Computed values

Formula & Symmetry & System & Theory & Remark & Result \\
\hline
VPd5 & Cmmm & - & r²SCAN & - & formation energy from the elements -0.2 eV atom⁻¹ \\
Ag$_{3}$SO$_{4}$F & P$\bar{4}$3m & (001) biaxial strain, ε = -2.4% & r²SCAN & - & harmonic average of the effective mass of holes over crystal directions 1.380 m_0; energy relative to the unstrained structure 2.105 meV/atom; average of the two in-plane principal stresses (tension taken as positive) -1.022 GPa \\
LaAu$_{2}$Cd$_{2}$ & I4/mmm & - & MACE-MPA-0 (machine-learned potential) & - & formation energy from the elements -0.5 eV atom⁻¹ \\
CoNiIr & P3m1 & - & GGA-PBEsol & - & magnetization M 0.8 μB/atom \\
BaGe$_{4}$O$_{9}$ (barium tetragermanate) & P321 & (11$\bar{2}$0) biaxial strain, ε = +1.6% & GGA-PBEsol & - & static dielectric constant ε$_{0}$ 12 \\
Ba$_{6}$SiGeO$_{2}$ & P4/mmm & - & SevenNet-l3i5 (machine-learned potential) & - & average volume per atom 32 Å³/atom \\
In2GaPSb2 & I-4m2 & - & MACE-MPA-0 (machine-learned potential) & - & average volume per atom 31 Å³/atom \\
AsS & Fm-3m & - & rev-vdW-DF2 & doubtful & average DOS within approximately ±0.2 eV of the Fermi level 0.643 states/eV per atom \\
MgCd$_{3}$S$_{3}$Se & Fmm2 & - & HSE06 & - & average volume per atom 20 Å³/atom \\
Ba$_{4}$MnCuSi$_{6}$ & Fmm2 & - & SevenNet-0 (machine-learned potential) & not the ground state & formation energy from the elements -0.4 eV atom⁻¹ \\
Ca₂LaScCu₂Se₆ & Pm, no. 6 & - & r²SCAN & doubtful & harmonic average of the effective mass of holes over crystal directions 0.911 m_0 \\
Hf$_{2}$Ti$_{2}$Al$_{3}$ & P6/mmm & +3% axial strain along [1$\bar{1}$00] at fixed cross-section & GGA-PBEsol & - & calculated bandgap energy 0.0 eV \\
CoPtNi$_{2}$ & I$\bar{4}$m2 & - & HSE06 & doubtful: the run may have ended in a false, metastable or unconverged electronic or spin state & average DOS within approximately ±0.2 eV of the Fermi level 0.477 states/eV per atom; spin polarisation in the vicinity of the Fermi level -60.55 % \\
Ga$_{4}$AlAs$_{3}$Sb$_{2}$ & Imm2 & under 1 GPa pressure & GGA-PBEsol & doubtful: the gap is so narrow that the bands may be inverted & electron effective mass 0.03 m_0 \\
NiPt$_{2}$ & Cmmm & - & LDA & - & average DOS within approximately ±0.2 eV of the Fermi level 1.786 states/eV per atom; spin polarisation in the vicinity of the Fermi level -34.82 %; highest spin moment of any atom 0.601 Bohr magnetons \\
NbVS2Se2 & P-3m1 & spins ferromagnetic & r2SCAN+rVV10 & - & average volume per atom 20 Å³/atom \\
ZrFeRhTl & F$\bar{4}$3m & - & MACE-MPA-0 (machine-learned potential) & without LO-TO splitting & highest-frequency Γ mode without LO–TO splitting 165 cm^-1 \\
MnTaNb & P3m1 & - & MS1 & - & average DOS within approximately ±0.2 eV of the Fermi level 0.699 states/eV per atom; Fermi-surface average of v$_{F}$ 4.638 10⁵ m/s \\
Li$_{2}$MgSnTe$_{4}$ & I$\bar{4}$ & - & PET-OMat-S (machine-learned potential) & - & C$_{44}$ 13.21 GPa; isotropic Poisson ratio (VRH) 0.321; polycrystalline longitudinal sound velocity 2.898 km s⁻¹; transverse wave speed c$_{T}$ in a polycrystalline solid 1.489 km s⁻¹; θ$_{D}$ from the mean sound velocity 153.7 K \\
HfPd$_{9}$Sn$_{2}$ & P4/mmm & - & HSE06 & - & formation energy from the elements -0.8 eV atom⁻¹ \\
ZnSnCl$_{6}$ & P3 & - & GGA-PBEsol & - & calculated bandgap energy 1.4 eV \\
Rh$_{21}$CoPt$_{2}$ & Immm & - & GGA-PBEsol & - & average DOS within approximately ±0.4 eV of the Fermi level 1.393 states/eV per atom; spin polarisation in the vicinity of the Fermi level 2.11 %; highest spin moment of any atom 1.784 Bohr magnetons \\
C$_{14}$H$_{24}$Si$_{2}$ & C2/m & - & r2SCAN+rVV10 & doubtful & electron effective mass 2.30 m_0 \\
Sc$_{2}$Rh$_{4}$TlAl & P4/mmm & - & rSCAN & - & average DOS within approximately ±0.2 eV of the Fermi level 0.212 states/eV per atom \\
Ba$_{2}$SrWO$_{6}$ & C2/m & - & evGW@r2SCAN & - & calculated lowest direct band-gap energy E$_{dir}$ 5.294 eV \\
Sr2PtPd3Ga4 & P-4m2 & - & PBEsol+SOC & - & average DOS within approximately ±0.2 eV of the Fermi level 0.588 states/eV per atom \\
TiTaPt$_{2}$AlCu$_{3}$ & Pmm2 & (001) biaxial strain, ε = -3% & BLYP & - & average DOS within approximately ±0.2 eV of the Fermi level 0.656 states/eV per atom \\
CTe$_{2}$ (carbon ditelluride) & Pbcn & - & HSE06+D3 & - & calculated bandgap energy 1.6 eV \\
Ca$_{4}$Au$_{4}$Si$_{3}$Ge & R3 & - & r²SCAN & - & crystal density 6.735 g/cm^3; ⟨d$_{NN}$⟩ 2.609 angstrom; unit-cell parameter a 9.161 angstrom; unit-cell parameter c 11.25 angstrom; mean distance between the gold site and the 3 closest atoms 2.417 angstrom \\
PbTaNO$_2$ & P4mm & on the lattice of CaTaNO2 & HSE06 & - & calculated lowest direct band-gap energy E$_{dir}$ 2.628 eV; harmonic average of the effective mass of holes over crystal directions 0.324 m_0 \\
SiTe (silicon monotelluride) & Cmc2$_{1}$ & uniaxial strain ∥ [001]: -0.75% & r2SCAN+rVV10 & doubtful: two programs disagree under rev-vdW-DF2 & b-axis length 14.74 angstrom \\
GeSe$_{2}$ (germanium diselenide) & I$\bar{4}$2d & under 2 GPa pressure & r²SCAN & - & harmonic average of the effective mass of holes over crystal directions 0.413 m_0 \\